{"formula": "the reaction Ru(dmpd)2* + O* → Ru(dmpd)* + CH3C(CH2)CHC(CH3)CH2O* on Ru(0001)", "case": "dmpd: 2,4-dimethylpentadienyl", "xc": "optB88-vdW//rev-vdW-DF2", "remark": "the same calculation in rev-vdW-DF2 missed its lab check; only an estimate, as no saddle converged", "activation energy relative to the separately adsorbed reactants [eV]": 1.09}
{"formula": "surface step CH₃* + O* → CH₂* + OH* on the (321) face of molybdenum", "xc": "r2SCAN+rVV10//rev-vdW-DF2", "remark": "the same calculation in rev-vdW-DF2 missed its lab check", "activation energy relative to the separately adsorbed reactants [eV]": 1.50}